{"compound": "gaseous RhCp(C2H4)(CO)", "system": "name: carbonyl(cyclopentadienyl)(ethylene)rhodium", "method": "ωB97M-V without VV10//ωB97X-D3(BJ)", "remark": "not checked against measurements", "orientationally averaged static electronic polarizability [Å3]": 18.7}
{"compound": "gaseous SiCl3(NSi2H6)", "system": "name: trichloro(disilylamino)silane", "method": "ωB97M-V without VV10//ωB97X-D3(BJ)", "remark": "not checked against measurements", "orientationally averaged static electronic polarizability [Å3]": 17.9}
{"compound": "gaseous Ti(NEtMe)4", "system": "name: tetrakis(ethylmethylamido)titanium", "method": "ωB97M-V without VV10//ωB97X-D3(BJ)", "remark": "not checked against measurements", "orientationally averaged static electronic polarizability [Å3]": 34.2}
{"compound": "gaseous Mo(NtBu)2Me", "system": "name: bis(tert-butylimido)(methyl)molybdenum", "method": "ωB97M-V without VV10//ωB97X-D3(BJ)", "remark": "not checked against measurements", "orientationally averaged static electronic polarizability [Å3]": 27.1}
{"compound": "gaseous SOI2", "system": "name: diiodooxosulfur", "method": "ωB97M-V without VV10//ωB97X-D3(BJ)", "remark": "not checked against measurements", "orientationally averaged static electronic polarizability [Å3]": 15.3}
{"compound": "gaseous InOF", "system": "name: fluorooxoindium", "method": "ωB97M-V without VV10//ωB97X-D3(BJ)", "remark": "not checked against measurements", "orientationally averaged static electronic polarizability [Å3]": 5.63}
{"compound": "gaseous PdS", "system": "name: palladium monosulfide", "method": "ωB97M-V without VV10//ωB97X-D3(BJ)", "remark": "not checked against measurements", "orientationally averaged static electronic polarizability [Å3]": 8.30}
{"compound": "gaseous BH(AsH3)", "system": "name: (arsine)hydridoboron", "method": "ωB97M-V without VV10//ωB97X-D3(BJ)", "remark": "not checked against measurements; a ground state's spin is unsure; a species has a lower, rearranged form", "orientationally averaged static electronic polarizability [Å3]": 8.86}
{"compound": "gaseous FeBr", "system": "name: iron monobromide", "method": "ωB97M-V without VV10//ωB97X-D3(BJ)", "remark": "not checked against measurements; a ground state's spin is unsure", "orientationally averaged static electronic polarizability [Å3]": 9.69}
{"compound": "gaseous SiCl2(OSiH3)", "system": "name: dichloro(siloxo)silicon", "method": "ωB97M-V without VV10//ωB97X-D3(BJ)", "remark": "not checked against measurements", "orientationally averaged static electronic polarizability [Å3]": 12.4}
{"compound": "gaseous Ga(MeCp)Me2", "system": "name: dimethyl(methylcyclopentadienyl)gallium", "method": "ωB97M-V without VV10//ωB97X-D3(BJ)", "remark": "not checked against measurements", "orientationally averaged static electronic polarizability [Å3]": 18.4}
{"compound": "gaseous TeOBr", "system": "name: bromooxotellurium", "method": "ωB97M-V without VV10//ωB97X-D3(BJ)", "remark": "not checked against measurements", "orientationally averaged static electronic polarizability [Å3]": 9.61}
{"compound": "gaseous GaOCl", "system": "name: chlorooxogallium", "method": "ωB97M-V without VV10//ωB97X-D3(BJ)", "remark": "not checked against measurements", "orientationally averaged static electronic polarizability [Å3]": 6.64}
{"compound": "gaseous InMe(NH2)", "system": "name: amido(methyl)indium", "method": "ωB97M-V without VV10//ωB97X-D3(BJ)", "remark": "not checked against measurements", "orientationally averaged static electronic polarizability [Å3]": 10.6}
{"compound": "gaseous GeCl4(NH3)", "system": "name: amminetetrachlorogermanium", "method": "ωB97M-V without VV10//ωB97X-D3(BJ)", "remark": "not checked against measurements", "orientationally averaged static electronic polarizability [Å3]": 14.7}
{"compound": "gaseous AlCl2(NEtMe)", "system": "name: dichloro(ethylmethylamido)aluminium", "method": "ωB97M-V without VV10//ωB97X-D3(BJ)", "remark": "not checked against measurements", "orientationally averaged static electronic polarizability [Å3]": 14.5}
{"compound": "gaseous ZrCpF", "system": "name: (cyclopentadienyl)fluorozirconium", "method": "ωB97M-V without VV10//ωB97X-D3(BJ)", "remark": "not checked against measurements", "orientationally averaged static electronic polarizability [Å3]": 16.5}
{"compound": "gaseous CuCp(PF3)", "system": "name: (cyclopentadienyl)(trifluorophosphine)copper", "method": "ωB97M-V without VV10//ωB97X-D3(BJ)", "remark": "not checked against measurements", "orientationally averaged static electronic polarizability [Å3]": 15.4}
{"compound": "gaseous WCl5(NCO)", "system": "name: pentachloro(isocyanato)tungsten", "method": "ωB97M-V without VV10//ωB97X-D3(BJ)", "remark": "not checked against measurements", "orientationally averaged static electronic polarizability [Å3]": 23.5}
{"compound": "gaseous MoCl(NCMe)2", "system": "name: bis(acetonitrile)chloromolybdenum", "method": "ωB97M-V without VV10//ωB97X-D3(BJ)", "remark": "not checked against measurements", "orientationally averaged static electronic polarizability [Å3]": 20.3}
{"compound": "gaseous TaCl2(OH)", "system": "name: dichloro(hydroxo)tantalum", "method": "ωB97M-V without VV10//ωB97X-D3(BJ)", "remark": "not checked against measurements; a ground state's spin is unsure; spin-contaminated", "orientationally averaged static electronic polarizability [Å3]": 11.9}
{"compound": "gaseous HfCl2(NH2)2", "system": "name: diamidodichlorohafnium", "method": "ωB97M-V without VV10//ωB97X-D3(BJ)", "remark": "not checked against measurements", "orientationally averaged static electronic polarizability [Å3]": 12.8}
{"compound": "gaseous Hf(OiPr)", "system": "name: isopropoxohafnium", "method": "ωB97M-V without VV10//ωB97X-D3(BJ)", "remark": "not checked against measurements", "orientationally averaged static electronic polarizability [Å3]": 19.8}
{"compound": "gaseous InMe2(PH3)", "system": "name: dimethyl(phosphine)indium", "method": "ωB97M-V without VV10//ωB97X-D3(BJ)", "remark": "not checked against measurements", "orientationally averaged static electronic polarizability [Å3]": 16.9}
{"compound": "gaseous ZnCl(NEtMe)", "system": "name: chloro(ethylmethylamido)zinc", "method": "ωB97M-V without VV10//ωB97X-D3(BJ)", "remark": "not checked against measurements", "orientationally averaged static electronic polarizability [Å3]": 12.8}
{"compound": "gaseous InEt3", "system": "name: triethylindium", "method": "ωB97M-V without VV10//ωB97X-D3(BJ)", "remark": "not checked against measurements", "orientationally averaged static electronic polarizability [Å3]": 17.1}
{"compound": "gaseous Mo(CO)4(PMe3)", "system": "name: tetracarbonyl(trimethylphosphine)molybdenum", "method": "ωB97M-V without VV10//ωB97X-D3(BJ)", "remark": "not checked against measurements", "orientationally averaged static electronic polarizability [Å3]": 25.8}
{"compound": "gaseous HfCp(NH2)2", "system": "name: diamido(cyclopentadienyl)hafnium", "method": "ωB97M-V without VV10//ωB97X-D3(BJ)", "remark": "not checked against measurements", "orientationally averaged static electronic polarizability [Å3]": 17.7}
{"compound": "gaseous WO2(NH2)", "system": "name: amidodioxotungsten", "method": "ωB97M-V without VV10//ωB97X-D3(BJ)", "remark": "not checked against measurements", "orientationally averaged static electronic polarizability [Å3]": 8.07}
{"compound": "gaseous AlH(OMe)2", "system": "name: hydridodimethoxoaluminium", "method": "ωB97M-V without VV10//ωB97X-D3(BJ)", "remark": "not checked against measurements", "orientationally averaged static electronic polarizability [Å3]": 8.78}
{"compound": "gaseous SH(NEtMe)", "system": "name: (ethylmethylamido)hydridosulfur", "method": "ωB97M-V without VV10//ωB97X-D3(BJ)", "remark": "not checked against measurements", "orientationally averaged static electronic polarizability [Å3]": 10.5}
{"compound": "gaseous MoO(NMe2)2", "system": "name: bis(dimethylamido)oxomolybdenum", "method": "ωB97M-V without VV10//ωB97X-D3(BJ)", "remark": "not checked against measurements", "orientationally averaged static electronic polarizability [Å3]": 18.5}